DFT results

crystal; system; theory; remark; trap energy above the o-Hf0.5Zr0.5O2 valence band maximum, +3/+2 transition [eV]
O vacancy plus H close to the interface between orthorhombic-phase Hf0.5Zr0.5O2(100) and amorphous SiO2; 1.8 Å deep in the o-phase Hf0.5Zr0.5O2, relative to interface 1; HSE06; "one site in one model; a metastable level; the passivant doesn't stay bonded at the defect; a nearby site is lower; a lower state of another sort isn't counted; includes a wider rearrangement of the stack; its depth differs with its charge; this method missed its lab check"; 4.36